First-principles data

Crystal & Space group & Case & Theory & Remark & Result \\
\hline
monolayer MoS2 with 2.9 H per nm² adsorbed & - & removal of one surface atom as SH(g), 1.40 nm² supercell & rev-vdW-DF2//r2SCAN+rVV10 & not checked against measurements; a rebuilt layer, which a real surface needn't reach; an upper bound & removal energy (at the easiest site found, with any ligands taken from the surface) 0.91 eV \\
amorphous In-Zn oxide (In:Zn = 5:1) & - & O atom (bonded to 1 In and 3 Zn; 2.91 Å from the defect) at two interstitial H from a split H2 (charge 0; as one H on metal and a hydroxyl; the metals nearest to either H are In at 1.8 Å, Zn at 2.3 Å, In at 2.6 Å, In at 2.8 Å and In at 3.2 Å) & r2SCAN & such values missed their lab check; a learned potential made the glass; the sign means little, as η is near 1 & quadrupole coupling C_Q of ¹⁷O -1.56 MHz; field-gradient asymmetry η 0.99 \\
ScAl & Pm-3m & V on Sc's site & optB86b-vdW on r2SCAN geometries & not checked against measurements & solution energy (against bulk V and bulk Sc) 1.53 eV \\
monoclinic HfO2 & P21/c & C on O's site next to Ta on Hf's site, charge 0, spin 1/2, on the O site with 4 Hf at a mean 2.20 Å, about C1 symmetry, nucleus: O with 4 Hf at 2.14 to 2.23 Å, 2.75 Å from the atom with the most spin & HSE06 & this charge is never the stable one & principal ¹⁷O hyperfine value (smallest in size) -2.07 MHz; principal ¹⁷O hyperfine value (middle in size) -2.26 MHz; principal ¹⁷O hyperfine value (largest in size) -11.5 MHz; core-polarization part of the isotropic ¹⁷O hyperfine coupling 2.23 MHz \\
TS2 for H3PO4-assisted Si–N hydrolysis of Si(NH2)3-NHSiH3 (Si3N4 cluster model) in water & - & 3 further explicit waters, etchant at 1 mol/L, associative path; at this point: 2 H transfers & B3LYP-D4/C-PCM & - & Si-N distance (bond to the leaving group) 1.719 Å; magnitude of the imaginary frequency 971 cm-1 \\
interstitial H in the near-interface region of the HfO2/In-terminated InAs(001) system & - & 0.8 Å into the amorphous HfO2 from interface 1, the upper cation-terminated (001) face of InAs against HfO2, bonded to 1 O at charge +1, bonded to 1 Hf + 1 In at charge -1 & HSE06 & one site in one model; one charge is only metastable; this method missed its lab check; includes rebonding & mass-weighted displacement ΔQ between the charge states (+1/-1) 15.7 amu^½ Å \\
amorphous In-Ga oxide (In:Ga = 1:5) & - & O atom (bonded to 3 Ga; 2.48 Å from the defect) at an O vacancy (charge +2; the missing O was bonded to 3 Ga; nearest metals Ga at 1.7 Å, Ga at 2.1 Å, Ga at 2.2 Å, Ga at 2.5 Å and Ga at 3.3 Å) & r2SCAN & such values missed their lab check; a learned potential made the glass & quadrupole coupling C_Q of ¹⁷O 3.84 MHz; field-gradient asymmetry η 0.85 \\
reaction Ru(C6H6)(chd)* → Ru(chd)* + C6H6* on Al-terminated RuAl(100) precovered with 4.3 C2H5 per nm² & - & 1.61 nm² cell, chd: 1,3-cyclohexadiene & RPBE//rev-vdW-DF2 & the barrier may be too high, as the path starts above the reactants' lowest state; the saddle has no imaginary mode on a rigid slab & energy of the transition state relative to the gas-phase reactant 4.03 eV \\
CHC(C)NH(a) → CHC(C)N(a) + H(a) on CoSi2(110)-Co/Si & - & - & RPBE//rev-vdW-DF2 & not checked against measurements & reaction energy (each species adsorbed separately) 0.18 eV \\
Al4Sb3As & #215 & substitutional chromium on the aluminum site, alloy with ordered site occupancies, growth conditions best suited to forming the defect, μ_Cr − μ_Cr(elemental) = -0.13 eV, μ_Al − μ_Al(elemental) = -0.31 eV & r2SCAN+rVV10 with HSE06 band edges & not checked against measurements & formation energy with Fermi level at valence band top (charge +1) 1.20 eV; formation energy with Fermi level at valence band top (charge 0) 1.42 eV; formation energy with Fermi level at valence band top (charge -1) 2.38 eV; formation energy with Fermi level at valence band top (charge -2) 3.92 eV; formation energy with Fermi level in mid gap 1.42 eV \\
zircon-type ZrSiO4 & - & substitutional molybdenum on the zirconium site & r2SCAN & the spin is unsure & unpaired electrons (charge +2) 0.0; unpaired electrons (charge +1) 1; unpaired electrons (charge 0) 2; unpaired electrons (charge -1) 3; local moment on the Mo atom (charge +1, in its PAW sphere) 0.87 μB; local moment on the Mo atom (charge 0, in its PAW sphere) 1.73 μB \\
anosovite-type tritantalum pentanitride & - & substitutional rhenium on the tantalum site, 8f position, CN = 6 (N), average neighbour distance 2.09 Å & HSE06 & - & zero phonon line (hole capture at charge +1) 1.35 eV; relaxation energy (hole capture at charge +1) 0.60 eV; mean phonon energy (hole capture at charge +1) 67 meV; lower bound on the Huang Rhys factor (hole capture at charge +1) 8.9; classical barrier to nonradiative capture (hole capture at charge +1) 0.24 eV; emission peak if radiative (hole capture at charge +1) 0.75 eV \\
glassy ZrO2 & - & reaction Zr-O + H2S → Zr-SH + H-O of one molecule with one Zr-O bond, product side, one reacting bond of 2.01 Å picked for a low-energy TS, attacked Zr centre bearing 6 O, departing O bearing 3 Zr at 99° and 151° to the reacting bond & r2SCAN+rVV10 & a learned potential made the glass; other bonds change too; the attacked bond doesn't fully break & distance from the attacked Zr to the leaving O 2.20 Å; distance from the attacked Zr to the molecule's S 2.98 Å; distance from the molecule's S to the transferred H 2.31 Å; distance from the leaving O to the transferred H 0.98 Å \\
single Ga atom on freestanding monolayer 1H-WS2 with an O_S substitutional defect in the upper face & - & relaxed adsorption geometry, approach from above & r2SCAN+rVV10 & this method missed its lab check & height above the sheet's mid-plane 3.03 Å \\
(101) surface of α-cristobalite SiO2 with a single-silanol density of 4.9 nm⁻² & - & C atom (in C3H9O4Si; bonded to 3 H and Si) of the adsorbed product of the step O-SiHMe(OEt)* + O3 → O-SiMe(OEt)(OOOH)* (earlier: SiHMe(OEt)2 binds at O-H and loses OEt as EtOH), at a coverage of 0.61/nm² & r2SCAN ΔSCF on r2SCAN+rVV10 geometries & not checked against measurements; the product may have lower forms & core-level C 1s binding-energy shift (relative to C bonded to 3 H and Si in gaseous SiHMe(OEt)2) 0.39 eV; initial-state part of the C 1s shift (relative to C bonded to 3 H and Si in gaseous SiHMe(OEt)2) 0.90 eV; final-state (screening) part of the C 1s shift (relative to C bonded to 3 H and Si in gaseous SiHMe(OEt)2) -0.51 eV \\
amorphous Ga-Zn oxide (Ga:Zn = 1:1) & - & Ga atom (with a share of the trapped electrons; neighbours O at 1.87, 1.93 and 1.97 Å; nearest metal Ga at 2.58 Å; 2.96 Å from the defect) at interstitial H (charge -1; as a hydroxyl; nearest metals Zn at 2.6 Å, Ga at 2.6 Å, Zn at 2.7 Å, Zn at 2.8 Å and Ga at 2.9 Å) & HSE06 on r2SCAN geometries & such values missed their lab check; a learned potential made the glass; metals trap two of the electrons & quadrupole coupling C_Q of ⁷¹Ga 33.4 MHz; field-gradient asymmetry η 0.46 \\